{"formula": "NaTl-type LiZn", "sg": "Fd-3m", "xc": "r²SCAN", "Bader volume averaged over Li sites [Å^3]": 3.6, "Bader volume averaged over Zn sites [Å^3]": 24.7}